{"compound": "ordered K₀.₇₅Na₀.₂₅", "space_group": "Fm-3m", "method": "GGA-PBE", "ρ [g/cc]": 0.929, "mean nearest-neighbour distance [angstrom]": 4.335, "lattice parameter a [angstrom]": 10.01, "mean Na–neighbor distance (8 nearest neighbors) [angstrom]": 4.335, "mean K–neighbor distance (8 nearest neighbors) [angstrom]": 4.335}
{"compound": "Co", "system": "(111)-cut slab, thickness ~8 Å, Pt replacing the outermost Co atoms", "method": "GGA-PBEsol", "work function [eV]": 5.45}